First-principles data

CuCoPd2O4 (space group P2/m, monoclinic) by SOGGA11 (remark: doubtful: it includes the strain energy of another functional's geometry) => energy relative to the composition-weighted average of PdCoO2 and PdCuO2 in their R-3m forms 0.657 meV per atom